Calculations on the (P(Si) + C(Si)) complex in 4H-CSi (4H polytype, charge 0, spin 1/2, on the quasi-cubic site of Si and the quasi-cubic site of Si, about C1 symmetry, nucleus: Si with 4 C at 1.88 to 1.90 Å, 2.68 Å from the atom with the most spin) with r2SCAN on HSE06 geometries (remark: this charge is never the stable one; the isotropic part lacks core polarization) yield a ²⁹Si isotropic hyperfine coupling constant of -43.7 MHz and a ²⁹Si anisotropic HFCC A_aniso (A∥ = A_iso + 2A_aniso) of -2.83 MHz.